We ran r2SCAN on the (221) surface of Fe5Pt3 (Cmmm) and found that its work function is 4.81 eV.

When the (104) surface of MnFe7 (I4/mmm) is calculated with r2SCAN, the work function is 4.06 eV.

We ran PBEsol on the (121) surface plane of perovskite CaNbO3 and found that its work function is 2.91 eV.

When the (015) surface plane of orthorhombic Fe4Ni5Zn (Pmmm, No. 47) is calculated with r2SCAN, the work function is 4.87 eV.